First-principles data

At the DFT-r2SCAN level, Tb4Co3Ga16 (P4/mmm) shows an electrons per atom (filled shells, Tb 5d) of 2.5, a band centre from the Fermi level (filled shells, Tb 5d) of -2.92 eV, an electrons per atom (filled shells, Co 3d) of 8.0, a band centre from the Fermi level (filled shells, Co 3d) of -1.70 eV, an electrons per atom (filled shells, Ga 4s) of 1.1 and a band centre from the Fermi level (filled shells, Ga 4s) of -6.54 eV.
At the DFT-r2SCAN level, tetragonal Cr1 Ga1 Pd6 (P4/mmm) shows an electrons per atom (filled shells, Cr 3d) of 4.8, a band centre from the Fermi level (filled shells, Cr 3d) of -1.87 eV, an electrons per atom (filled shells, Pd 4d) of 9.3, a band centre from the Fermi level (filled shells, Pd 4d) of -2.81 eV, an electrons per atom (filled shells, Ga 4s) of 1.2 and a band centre from the Fermi level (filled shells, Ga 4s) of -6.50 eV.